At the r2SCAN level, LaSc2In2N5 [C2/m] shows a CBM effective mass of 0.53 m₀.

At the TASK level, SrMgAsCl [R3m] shows a CBM effective mass of 0.45 m₀.

According to SCAN+rVV10, BeLi2Br4 [I-42m] has a CBM effective mass of 0.38 m₀.

According to PBEsol, Mg4ZnS4Se [R3m] has a CBM effective mass of 0.20 m₀.

At the r2SCAN+D4 level, AlInO2 [I4mm] (remark: doubtful) shows a CBM effective mass of 0.29 m₀.

According to r2SCAN, Ba2SnPbO6 [R3] has a CBM effective mass of 0.47 m₀.

According to r2SCAN, Sr2MnTeO6 [Fm-3m] (remark: not the ground state) has a CBM effective mass of 0.34 m₀.

At the r2SCAN+D3(BJ)-ATM level, Mg3BeH4F4 [C2] shows a CBM effective mass of 0.95 m₀.

At the r2SCAN level, In2B2AsP3 [Pm] (remark: doubtful: the gap is so narrow that the bands may be inverted) shows a CBM effective mass of 0.47 m₀.

According to PBEsol, MgZnCdBeSe4 [I-4] has a CBM effective mass of 0.15 m₀.

At the r2SCAN+D3(BJ)-ATM level, Rb2H2Te [C2/c] shows a CBM effective mass of 0.82 m₀.

At the r2SCAN level, TaPtAl [F-43m] shows a CBM effective mass of 0.18 m₀.